Calculated properties

bare Si(001)-2×1, band of the Ge-H stretch of GeH bonded to three Si (one mode per cell) at the reacting site after the step AsH3(g) → AsH2* + H* (at neighbouring atoms of two dimers in one row (bare Si and bare Ge)), cell covering 2.4 square nanometres; r²SCAN+rVV10 (remark: not checked against measurements; this method's intensities are noisy on Si and Ge, and weak ones by twofold or more; the product may have lower forms); infrared intensity I_⊥ (per cell, field perpendicular to the surface plane) 15 km/mol